According to r2SCAN, PbCd5Sn4Se2Te8 (space group Amm2) (remark: doubtful: the cell and its end members may not have kept one structure) has an E_mix (ref. Sn2Pb3SeTe4 and Sn2Cd3SeTe4, both I4/mmm) of 7.323 meV atom⁻¹.

According to PET-OMAD-S (machine-learned potential), Sn2Cd2PbSeTe4 (space group Cmmm) (remark: doubtful: the cell and its end members may not have kept one structure) has an E_mix (ref. Sn2Pb3SeTe4 and Sn2Cd3SeTe4, both I4/mmm) of 15.40 meV atom⁻¹.